Crystal; Symmetry; Method; Modulus of rigidity (G) [GPa]; Elastic modulus (E) [GPa]; expt.
GeO2; C2/m; r2SCAN; 67; 159; "GeO2 (amorphous): Young's modulus = 43.1 GPa; GeO2 (rutile structure, P42/mnm): shear modulus = 150.8 GPa (298 K, isotropic average)"